DFT results

r2SCAN gives yttrium cobalt telluride (Y4CoTe) (space group Pnma) a Fermi-level DOS projected onto Y 4d orbitals (per eV per Y atom) of 0.54, a Fermi-level DOS projected onto Co 3d orbitals (per eV per Co atom) of 0.37, a Fermi-level DOS projected onto Te 5s orbitals (per eV per Te atom) of 0.007 and a Fermi-level DOS projected onto Te 5p orbitals (per eV per Te atom) of 0.028.
r2SCAN gives tungsten phosphide (W5P4) (space group I4/m) a Fermi-level DOS projected onto W 5d orbitals (per eV per W atom) of 0.45 and a Fermi-level DOS projected onto P 3p orbitals (per eV per P atom) of 0.085.
r2SCAN predicts that intermetallic TaRuZn (space group Cmcm) has a Fermi-level DOS projected onto Ta 5d orbitals (per eV per Ta atom) of 0.45, a Fermi-level DOS projected onto Ru 4d orbitals (per eV per Ru atom) of 0.27 and a Fermi-level DOS projected onto Zn 3d orbitals (per eV per Zn atom) of 0.012.
r2SCAN gives intermetallic Nb2Ga3Al4 (space group C2/m) a Fermi-level DOS projected onto Nb 4d orbitals (per eV per Nb atom) of 0.81, a Fermi-level DOS projected onto Ga 4s orbitals (per eV per Ga atom) of 0.037, a Fermi-level DOS projected onto Ga 4p orbitals (per eV per Ga atom) of 0.10 and a Fermi-level DOS projected onto Al 3p orbitals (per eV per Al atom) of 0.20.
r2SCAN predicts that BaAg2Zn2 (space group P-1) has a Fermi-level DOS projected onto Ba 5d orbitals (per eV per Ba atom) of 0.91, a Fermi-level DOS projected onto Ag 4d orbitals (per eV per Ag atom) of 0.034 and a Fermi-level DOS projected onto Zn 3d orbitals (per eV per Zn atom) of 0.006.
r2SCAN predicts that Pd7Ge2Te (space group I4/mmm) has a Fermi-level DOS projected onto Pd 4d orbitals (per eV per Pd atom) of 0.21, a Fermi-level DOS projected onto Ge 4s orbitals (per eV per Ge atom) of 0.069, a Fermi-level DOS projected onto Ge 4p orbitals (per eV per Ge atom) of 0.28, a Fermi-level DOS projected onto Te 5s orbitals (per eV per Te atom) of 0.10 and a Fermi-level DOS projected onto Te 5p orbitals (per eV per Te atom) of 0.54.
r2SCAN predicts that VMnSi (space group P-62m) has a Fermi-level DOS projected onto V 3d orbitals (per eV per V atom) of 1.06, a Fermi-level DOS projected onto Mn 3d orbitals (per eV per Mn atom) of 0.68 and a Fermi-level DOS projected onto Si 3p orbitals (per eV per Si atom) of 0.11.
r2SCAN predicts that intermetallic TaRhGa (space group P-6m2) has a Fermi-level DOS projected onto Ta 5d orbitals (per eV per Ta atom) of 0.61, a Fermi-level DOS projected onto Rh 4d orbitals (per eV per Rh atom) of 0.30, a Fermi-level DOS projected onto Ga 4s orbitals (per eV per Ga atom) of 0.016 and a Fermi-level DOS projected onto Ga 4p orbitals (per eV per Ga atom) of 0.17.
r2SCAN predicts that intermetallic Pd3Pt2 (space group I4/mmm) has a Fermi-level DOS projected onto Pd 4d orbitals (per eV per Pd atom) of 1.36 and a Fermi-level DOS projected onto Pt 5d orbitals (per eV per Pt atom) of 1.45.
r2SCAN gives yttrium magnesium sulfide (Y6MgS8) (space group Fm-3m) a Fermi-level DOS projected onto Y 4d orbitals (per eV per Y atom) of 0.55 and a Fermi-level DOS projected onto S 3p orbitals (per eV per S atom) of 0.051.
r2SCAN predicts that intermetallic FeNi2Pt8 (space group C2/m) has a Fermi-level DOS projected onto Fe 3d orbitals (per eV per Fe atom) of 0.55, a Fermi-level DOS projected onto Ni 3d orbitals (per eV per Ni atom) of 1.27 and a Fermi-level DOS projected onto Pt 5d orbitals (per eV per Pt atom) of 0.68.
r2SCAN predicts that intermetallic Rh3Ir2Pd (space group P4/mmm) has a Fermi-level DOS projected onto Rh 4d orbitals (per eV per Rh atom) of 1.24, a Fermi-level DOS projected onto Ir 5d orbitals (per eV per Ir atom) of 1.12 and a Fermi-level DOS projected onto Pd 4d orbitals (per eV per Pd atom) of 1.07.
r2SCAN predicts that HfTaCN (space group R3m) has a Fermi-level DOS projected onto Hf 5d orbitals (per eV per Hf atom) of 0.27, a Fermi-level DOS projected onto Ta 5d orbitals (per eV per Ta atom) of 0.61, a Fermi-level DOS projected onto C 2p orbitals (per eV per C atom) of 0.095 and a Fermi-level DOS projected onto N 2p orbitals (per eV per N atom) of 0.13.
r2SCAN predicts that intermetallic YSc2Au (space group Immm) has a Fermi-level DOS projected onto Y 4d orbitals (per eV per Y atom) of 0.79, a Fermi-level DOS projected onto Sc 3d orbitals (per eV per Sc atom) of 0.92 and a Fermi-level DOS projected onto Au 5d orbitals (per eV per Au atom) of 0.081.
r2SCAN predicts that intermetallic La3ZnSn (space group C2/m) has a Fermi-level DOS projected onto La 5d orbitals (per eV per La atom) of 0.86, a Fermi-level DOS projected onto La 4f orbitals (per eV per La atom) of 0.092, a Fermi-level DOS projected onto Zn 3d orbitals (per eV per Zn atom) of 0.010, a Fermi-level DOS projected onto Sn 5s orbitals (per eV per Sn atom) of 0.016 and a Fermi-level DOS projected onto Sn 5p orbitals (per eV per Sn atom) of 0.26.
r2SCAN+rVV10 predicts that magnesium indium antimonide (Mg2InSb2) (space group P-3m1) has a Fermi-level DOS projected onto In 5s orbitals (per eV per In atom) of 0.49, a Fermi-level DOS projected onto In 5p orbitals (per eV per In atom) of 0.064, a Fermi-level DOS projected onto Sb 5s orbitals (per eV per Sb atom) of 0.015 and a Fermi-level DOS projected onto Sb 5p orbitals (per eV per Sb atom) of 0.39.